{"compound": "Bi2InAu3", "space_group": "I4/mmm", "method": "SevenNet-0 (machine-learned potential)", "remark": "without LO-TO splitting", "top optical phonon [cm-1]": 104}
{"compound": "Zn4CoMn", "space_group": "P4/mmm", "system": "-1% [100] uniaxial strain", "method": "GGA-PBEsol", "remark": "without LO-TO splitting", "top optical phonon [cm-1]": 263}